Within r2SCAN, the Sn_Si substitutional defect at the (110) twin boundary of MnP-type NiSi (1.47 solute atoms per nm²) is found to have a nearest-neighbor Sn-Ni distance (shortest) of 2.45 Å, a nearest-neighbor Sn-Si distance (shortest) of 2.76 Å, a Sn solute Bader net charge of 0.56 e and a GB expansion along the plane normal, referenced to the clean GB of 0.10 Å.